Computed values

PBE0-D3(BJ)/SMD//B3LYP-D4 with no outer waters run on aqueous-phase ligand substitution [Fe(H2O)6]²⁺ + C2H6O7P2²⁻ → [Fe(C2H6O7P2)(H2O)4] + 2 H2O, ligand, in any protonation state: 1-hydroxyethane-1,1-diphosphonate (remark: the same calculation in ωB97M-V/SMD missed its lab check; the method's mean absolute error on like measurements is 8.8 log units) finished: log10 of the complex formation constant at 25 °C = 15.1
r2SCAN meta-GGA run on low-density non-crystalline InGaZnO4 (mass density 5.24 g/cm³), Zn atom (bonded to 4 O at 1.97 to 2.12 Å), defect-free, quenched sample 6 (remark: such values missed their lab check; a learned potential made the glass) finished: ⁶⁷Zn NMR quadrupolar coupling parameter C_Q = 33.4 MHz, ηQ = 0.05
scalar-relativistic LDA run on an isolated pair of neutral B and Ba atoms, lowest electronic state found, head-on collision, by centre-of-mass energy (remark: not checked against measurements) finished: distance of closest approach at 1 eV = 1.750 Å, distance of closest approach at 3 eV = 1.626 Å, distance of closest approach at 10 eV = 1.401 Å, distance of closest approach at 30 eV = 1.162 Å, distance of closest approach at 100 eV = 0.879 Å, distance of closest approach at 300 eV = 0.631 Å
transition-state theory on rev-vdW-DF2//r2SCAN+rVV10 run on Ru (0001), bare, reaction HfCp2Cl2 → Hf(C5H5)2Cl* + Cl* (HfCp2Cl2 = dichlorobis(cyclopentadienyl)hafnium), 1.01 nm² cell, gas at 10 Pa (remark: this method missed its lab check on sticking probabilities; a higher saddle may lie on the way; other bonds change too) finished: log10 of the net turnover frequency in s⁻¹ at 150 °C, neglecting competing reactions = 4.1, log10 of the net turnover frequency in s⁻¹ at 250 °C, neglecting competing reactions = 4.0, log10 of the net turnover frequency in s⁻¹ at 350 °C, neglecting competing reactions = 3.1, log10 of the net turnover frequency in s⁻¹ at 450 °C, neglecting competing reactions = 0.8
r2SCAN+rVV10 run on Si(110):H with a single H on every topmost Si atom, C atom (in C2H5O2; bonded to H, 2 O and C) of reacted acetic acid (turned into C2H5O2 (with H from the slab, on Si)), coverage 0.80 per nm² (remark: other products may be lower) finished: length of the C–H bond = 1.10 Å, shortest C-O bond distance = 1.41 Å, longest C–O bond length = 1.42 Å, length of the C–C bond = 1.51 Å, z − z(top heavy atom of the adsorbate-free surface) = 2.6 Å
r2SCAN+rVV10//rev-vdW-DF2 run on cyclo[C(CH2CH3)(O)CHCHCHCH]* → CH3CH2C(O)CHCHCHCH* on Ir(111) (remark: not checked against measurements) finished: reaction energy with each species adsorbed separately = -0.29 eV
HSE06 hybrid DFT run on single N-for-O substitution in an amorphous oxide with cation composition In:Ga:Zn = 4:2:3, at an O site originally bonded to In at 2.05 Å, In at 2.10 Å, In at 2.11 Å, Fermi level at the conduction band minimum, against ½N2 and ½O2 (remark: a learned potential made the glass; not checked against measurements, and a related check on crystals missed; a single hole may be bound too weakly; one site in one model) finished: E^f (q = 0) = 4.48 eV
CCSD(T)//PBE0-D3(BJ) run on gas-phase reaction TeCl(NEtMe) → TeCl + NEtMe (remark: not checked against measurements; spin-orbit coupling is treated only roughly) finished: BDE at 298 K = 199.7 kJ mol⁻¹
r2SCAN+rVV10 run on V_O near the orthorhombic Hf0.5Zr0.5O2(100)/amorphous SiO2 interface, 1.8 Å into the amorphous SiO2 from interface 1, total charge 0, reaction: Si-Si + a free H atom → Si• + H-Si, or a bridge of H (remark: one path at one site in one model; an end point may not be fully relaxed; may include a change elsewhere in the stack; more than one step, with one saddle converged; not checked against measurements) finished: ΔE‡ (forward) = 0.03 eV
PBEsol (partly with r2SCAN force constants) + T-matrix and Boltzmann transport run on bixbyite In2O3 [Ia-3], Al on In's site, S6-symmetric In site, neutral, 1e20 defects/cm³, 300 K, relaxation-time approximation (remark: the same calculation in r2SCAN missed its lab check) finished: frequency below which phonons contribute 50% of κL = 1.5 THz, phonon mean free path ℓ at which the normalised accumulated κ is 50% = 120 nm
RPBE + harmonic transition-state theory on rescaled rev-vdW-DF2 geometries and vibrations run on carbon diffusion from below toward the Rh(111) surface, 1.8 C atoms/nm², from its most stable site up to 2.15 Å deep to that on the surface finished: log₁₀(k/s⁻¹) at 200 °C = 5.4, log₁₀(k/s⁻¹) at 300 °C = 6.7, log₁₀(k/s⁻¹) at 400 °C = 7.7
HSE06 hybrid DFT run on Al_Ti in the TiN(111)/m-HfO2(001)/TiN(111) stack, in the electrode's outer plane at interface 1, at a site bonded to 1 Hf + 3 N + 1 O, 6.3×10¹³ per cm² (remark: one site in one model; only its sign was checked against measurements) finished: electron injection barrier shift (positive = EWF increase) = -0.01 eV